1. diamond cubic Si (space group Fd-3m), Au on Si's site next to interstitial Na, charge +1, spin 1/2, about Cs symmetry, nucleus: Si with 4 Si at 2.35 to 2.36 Å, 3.77 Å from the atom with the most spin, mean of 2 alike: DD-PBE0 on HSE06 geometries (remark: the ground state is unsure; the isotropic part lacks core polarization) isotropic ²⁹Si hyperfine coupling a -14.4 MHz, axial ²⁹Si hyperfine coupling b (A∥ = a + 2b) -4.47 MHz
2. 3C-SiC (space group F4̄3m, #216), B_Si–v_Si pair, 3C polytype, charge -1, spin 1, about Cs symmetry, nucleus: Si with 4 C at 1.84 to 1.90 Å, 1.84 Å from the atom with the most spin: HSE06 (remark: the ground state is unsure; may be spin-contaminated; the isotropic part lacks core polarization) isotropic ²⁹Si hyperfine coupling a 15.2 MHz, axial ²⁹Si hyperfine coupling b (A∥ = a + 2b) 0.24 MHz
3. zinc blende SiGe (space group F4̄3m, #216), Cr_Si defect, an ordered alloy, charge -1, spin 3/2, about C3v symmetry, nucleus: Si with 4 Ge at 2.37 to 2.40 Å, 4.07 Å from the atom with the most spin, mean of 3 alike: PBEsol on HSE06 geometries (remark: may be spin-contaminated; the isotropic part lacks core polarization) isotropic ²⁹Si hyperfine coupling a -9.41 MHz, axial ²⁹Si hyperfine coupling b (A∥ = a + 2b) -0.38 MHz
4. β-Si₃N₄ (space group P6₃/m, #176), Se_N defect, charge -2, spin 1/2, on the N site with 3 Si at a mean 1.74 Å, about C1 symmetry, nucleus: Si with 4 N at 1.69 to 1.75 Å, 5.53 Å from the atom with the most spin: DD-PBE0 on HSE06 geometries (remark: this charge is never the stable one; the isotropic part lacks core polarization) isotropic ²⁹Si hyperfine coupling a -19.3 MHz, axial ²⁹Si hyperfine coupling b (A∥ = a + 2b) -1.01 MHz
5. alpha-quartz SiO₂, Cd_Si defect, charge -1, spin 1/2, about C1 symmetry, nucleus: Si with 4 O at 1.60 to 1.66 Å, 1.66 Å from the atom with the most spin: PBEsol on HSE06 geometries (remark: the isotropic part lacks core polarization) isotropic ²⁹Si hyperfine coupling a 29.1 MHz, axial ²⁹Si hyperfine coupling b (A∥ = a + 2b) -0.76 MHz